According to PET-OMAD-S (machine-learned potential), Y3Zn2Ga (P4/mmm) (remark: without LO-TO splitting) has a highest phonon wavenumber at q = 0 (without LO–TO splitting) of 159 cm⁻¹. At the DFT-PBEsol level, neutral As on the Cu site (As_Cu) in K4Cu2AsSb (#38) (32-atom cell, from the pure elements) shows an E_form of 0.1 eV.